{"compound": "amorphous In-Ga mixed oxide with a molar In-to-Ga ratio of 1:1", "system": "Ga atom (bonded to 4 O; 3.42 Å from the defect) at an O vacancy holding two H (charge +2; as one H on metal and a hydroxyl; the missing O was bonded to 2 In and 2 Ga; nearest metals Ga at 2.0 Å, In at 2.3 Å, Ga at 2.3 Å, In at 3.0 Å and In at 3.3 Å)", "method": "LAK on r²SCAN geometries", "remark": "such values missed their lab check; a learned potential made the glass", "C_Q(⁷¹Ga) [MHz]": -16.1}
{"compound": "amorphous In-Ga mixed oxide with a molar In-to-Ga ratio of 2:1", "system": "Ga atom (bonded to 4 O; 2.38 Å from the defect) at an O vacancy holding two H (charge +2; as one H on metal and a hydroxyl; the missing O was bonded to 4 In; nearest metals In at 2.1 Å, In at 2.2 Å, In at 2.5 Å, In at 2.6 Å and Ga at 3.6 Å)", "method": "LAK on r²SCAN geometries", "remark": "such values missed their lab check; a learned potential made the glass", "C_Q(⁷¹Ga) [MHz]": 21.0}
{"compound": "low-density amorphous InGaZnO4 (4.75 g/cm³)", "system": "Ga atom (bonded to 4 O; 2.35 Å from the defect) at two interstitial H from a split H2 (charge 0; as one H on metal and a hydroxyl; the metals nearest to either H are Zn at 1.9 Å, In at 1.9 Å, Ga at 2.4 Å, In at 2.5 Å and Zn at 3.2 Å)", "method": "LAK on r²SCAN geometries", "remark": "such values missed their lab check; a learned potential made the glass", "C_Q(⁷¹Ga) [MHz]": -18.5}
{"compound": "amorphous In-Ga-Zn-O (In:Ga:Zn = 1:1:2)", "system": "Ga atom (bonded to 4 O; 3.97 Å from the defect) at an O vacancy (charge +2; the missing O was bonded to 1 Ga and 3 Zn; nearest metals Zn at 2.2 Å, Zn at 2.3 Å, Zn at 2.3 Å, Ga at 2.7 Å and Zn at 3.2 Å)", "method": "r2SCAN", "remark": "such values missed their lab check; a learned potential made the glass", "C_Q(⁷¹Ga) [MHz]": -17.5, "quadrupole asymmetry parameter η": 0.37}